At the B2GP-PLYP-D3(BJ)//ωB97X-D3(BJ) level, the gas-phase dissociative ionization e⁻ + LaCl3(SMe2) → LaCl3 + Me2S⁺ + 2 e⁻ (remark: not checked against measurements) shows a thermochemical threshold energy at 0 K of 9.76 eV.
At the CCSD(T)//ωB97X-D3(BJ) level, the electron-attachment-induced fragmentation of vapor-phase MoO₂F into MoOF⁻ and neutral O (remark: not checked against measurements; some of this molecule's thresholds have a large triples correction) shows a thermochemical threshold energy at 0 K of 4.97 eV.
At the B2GP-PLYP-D3(BJ)//ωB97X-D3(BJ) level, the gas-phase dissociative ionization e⁻ + Mo(NtBu)Me → MoMe⁺ + NtBu + 2 e⁻ (remark: not checked against measurements) shows a thermochemical threshold energy at 0 K of 11.70 eV.
According to B2GP-PLYP-D3(BJ)//ωB97X-D3(BJ), electron-impact ion-pair formation from gas-phase WF₅(SH) giving WF₄(SH)⁺ and F⁻ (remark: not checked against measurements) has a thermochemical threshold energy at 0 K of 9.59 eV.
At the r²SCAN-D4//ωB97X-D3(BJ) level, the FeCl⁺ + O + 2e⁻ channel in electron ionization of gaseous FeOCl (remark: not checked against measurements; a ground state's spin is unsure) shows a thermochemical threshold energy at 0 K of 13.06 eV.
At the PBE0-D3(BJ)//ωB97X-D3(BJ) level, the gas-phase dissociative electron attachment e⁻ + Si(OH)(OMe)2 → Si(OH)(OMe) + OCH3⁻ (remark: not checked against measurements) shows a thermochemical threshold energy at 0 K of 1.41 eV.
At the B2GP-PLYP-D3(BJ)//ωB97X-D3(BJ) level, the electron-attachment-induced fragmentation of vapor-phase RhHCl into RhH⁻ and neutral Cl (remark: not checked against measurements; spin-contaminated) shows a thermochemical threshold energy at 0 K of 2.54 eV.
At the ωB97M-V//ωB97X-D3(BJ) level, the gas-phase ion-pair formation e⁻ + Zr(vinyl)(OMe)3 → Zr(vinyl)(OMe)2⁺ + OCH3⁻ + e⁻ (remark: not checked against measurements) shows a thermochemical threshold energy at 0 K of 9.16 eV.
According to B2GP-PLYP-D3(BJ)//ωB97X-D3(BJ), the gas-phase dissociative ionization e⁻ + CuCp(NH3) → Cu(NH3) + Cp⁺ + 2 e⁻ (remark: not checked against measurements) has a thermochemical threshold energy at 0 K of 11.54 eV.
According to CCSD(T)//ωB97X-D3(BJ), the gas-phase dissociative electron attachment e⁻ + CNMe → CH2NC + H⁻ (parent molecule: methyl isocyanide) (remark: not checked against measurements) has a thermochemical threshold energy at 0 K of 3.35 eV.
According to PBE0-D3(BJ)//ωB97X-D3(BJ), the gas-phase dissociative ionization e⁻ + BH2(OSiMe3) → BH(OSiMe3)⁺ + H + 2 e⁻ (remark: not checked against measurements) has a thermochemical threshold energy at 0 K of 9.86 eV.
According to B2GP-PLYP-D3(BJ)//ωB97X-D3(BJ), the gas-phase dissociative electron attachment e⁻ + TaHF3 → TaHF2 + F⁻ (remark: not checked against measurements; a ground state's spin is unsure) has a thermochemical threshold energy at 0 K of 2.67 eV.
According to r²SCAN-D4//ωB97X-D3(BJ), the gas-phase dissociative ionization e⁻ + GeMe3(OMe) → GeMe2(OMe) + CH3⁺ + 2 e⁻ (remark: not checked against measurements) has a thermochemical threshold energy at 0 K of 13.27 eV.
According to r²SCAN-D4//ωB97X-D3(BJ), the gas-phase dissociative ionization e⁻ + SnCl(NMe2) → Sn(NMe2)⁺ + Cl + 2 e⁻ (remark: not checked against measurements) has a thermochemical threshold energy at 0 K of 10.56 eV.
According to B2GP-PLYP-D3(BJ)//ωB97X-D3(BJ), the gas-phase dissociative ionization e⁻ + C2H5Cl → CH2Cl⁺ + CH3 + 2 e⁻ (parent molecule: chloroethane) (remark: this method's mean absolute error is over its lab check's limit) has a thermochemical threshold energy at 0 K of 12.40 eV.
At the B2GP-PLYP-D3(BJ)//ωB97X-D3(BJ) level, the gas-phase dissociative electron attachment e⁻ + Si(OH)(OtBu)3 → Si(OtBu)3⁻ + OH (remark: not checked against measurements) shows a thermochemical threshold energy at 0 K of 4.68 eV.
According to CCSD(T)//ωB97X-D3(BJ), the gas-phase dissociative electron attachment e⁻ + AuBr3 → AuBr2⁻ + Br (remark: not checked against measurements) has a thermochemical threshold energy at 0 K of -3.50 eV.
According to B2GP-PLYP-D3(BJ)//ωB97X-D3(BJ), the gas-phase ion-pair formation e⁻ + SnMe2(OMe) → SnMe(OMe)⁺ + CH3⁻ + e⁻ (remark: not checked against measurements) has a thermochemical threshold energy at 0 K of 9.22 eV.
According to PBE0-D3(BJ)//ωB97X-D3(BJ), the gas-phase dissociative ionization e⁻ + GaBr3(NHMe2) → GaBr2(NHMe2) + Br⁺ + 2 e⁻ (remark: not checked against measurements) has a thermochemical threshold energy at 0 K of 15.59 eV.
At the B2GP-PLYP-D3(BJ)//ωB97X-D3(BJ) level, the gas-phase dissociative electron attachment e⁻ + HONO → NO2 + H⁻ (parent molecule: nitrous acid) (remark: not checked against measurements) shows a thermochemical threshold energy at 0 K of 2.57 eV.
According to r²SCAN-D4//ωB97X-D3(BJ), the SnCl(NH₂)₂ + Cl⁺ + 2e⁻ channel in the electron ionization of gas-phase SnCl₂(NH₂)₂ (remark: not checked against measurements) has a thermochemical threshold energy at 0 K of 16.67 eV.
At the PBE0-D3(BJ)//ωB97X-D3(BJ) level, the gas-phase dissociative electron attachment e⁻ + InH2(NHMe) → InH(NHMe)⁻ + H (remark: not checked against measurements) shows a thermochemical threshold energy at 0 K of 1.43 eV.
At the r²SCAN-D4//ωB97X-D3(BJ) level, the gas-phase dissociative ionization e⁻ + Sn(NEtMe)4 → Sn(NEtMe)3 + NEtMe⁺ (rearranged) + 2 e⁻ (remark: not checked against measurements) shows a thermochemical threshold energy at 0 K of 7.30 eV.
At the CCSD(T)//ωB97X-D3(BJ) level, the gas-phase dissociative electron attachment e⁻ + SiMe2(NH2)2 → SiMe(NH2)2⁻ + CH3 (remark: not checked against measurements) shows a thermochemical threshold energy at 0 K of 3.15 eV.